According to MACE-MPA-0 (machine-learned potential), Ca2CeAgS4 [P2/m] has a volume of 23.1 Å³/atom.